DFT results

Task: estimate the DFT-LDA result for a 2D sheet of PtNiSe2 (two monolayers in the same orientation, selenium above nickel) (remark: doubtful).
Answer: work function 5.28 eV

Q: What does GGA-PBEsol give for MnCdAsI (space group P3m1)?
A: The electronic density of states near the Fermi level (within about 0.4 eV) is 0.430 states/eV per atom, the spin polarization near the Fermi level is -19.15 % and the maximum local spin moment is 4.131 μ_B.

Task: estimate the r²SCAN+D3(BJ) result for Mo2W2S4Se3Te (space group #6) (1:1 superlattice).
Answer: formation energy per atom -0.78 eV atom⁻¹

Task: estimate the HSE result for a 2D sheet of CdBr2 (cadmium bromide).
Answer: calculated bandgap 4.52 eV

Task: estimate the rSCAN result for Hf2GeSiO8 (space group #82).
Answer: electron effective mass 1.42 m₀

Task: estimate the PBE+SOC result for a 2D sheet of MoSe2 (molybdenum diselenide) (two monolayers stacked with a 180° twist, selenium above molybdenum).
Answer: calculated bandgap 1.13 eV

Task: estimate the GGA-PBE result for PdAuCu2Sn4 (space group #25) (2:2 superlattice).
Answer: formation energy per atom -0.17 eV atom⁻¹

Task: estimate the GGA-PBEsol result for beta-Mg3As2 (space group P-3m1) (remark: doubtful).
Answer: mean clamped-ion dielectric constant 11.11 and static refractive index n(0) averaged over directions 3.333